Simulation summary

formula & space group & system & functional & remark & result \\
\hline
TaRu$_2$Ni$_3$Al$_4$ & P4mm & - & r2SCAN & - & DOS near E$_F$ (about ±0.2 eV) 0.512 states/eV per atom \\
SmSF & P4/nmm & - & PBEsol & - & DOS near E$_F$ (about ±0.2 eV) 2.958 states/eV per atom; spin polarisation of the electronic states near the Fermi level 99.01 %; largest atomic spin magnetic moment 5.118 μB \\
In$_2$AlPAs$_2$ & P$\bar{3}$m1 & - & revTPSS & - & DOS near E$_F$ (about ±0.2 eV) 0.471 states/eV per atom \\
NbTiMoS$_6$ & P3m1 & +2% biaxial strain in the (0001) plane & optB86b-vdW & doubtful: the average over energy may be far from the value at the Fermi level itself, and can even change the other way & DOS near E$_F$ (about ±0.2 eV) 0.533 states/eV per atom \\
Ru$_2$CuAl$_6$ & C2/m & at 5 GPa & AM05 & - & DOS near E$_F$ (about ±0.2 eV) 0.201 states/eV per atom \\
Sn$_3$S$_3$Se$_2$Te & P3m1 & -1.6% biaxial strain in the (0001) plane & LDA & doubtful: the average over energy may be far from the value at the Fermi level itself, and can even change the other way & DOS near E$_F$ (about ±0.2 eV) 0.168 states/eV per atom \\
MnIr$_2$Zn & P4/mmm & - & PBEsol & not the ground state & DOS near E$_F$ (about ±0.2 eV) 0.784 states/eV per atom; average Fermi velocity 4.177 10⁵ m/s; spin polarisation of the electronic states near the Fermi level 16.32 %; isotropic shear modulus μ (Hill approximation) 133.1 GPa; VRH-averaged elastic modulus E 342.0 GPa; C11 524.5 GPa \\
Rh$_5$Ag$_3$ & Pmm2 & - & revTPSS & - & DOS near E$_F$ (about ±0.2 eV) 1.414 states/eV per atom \\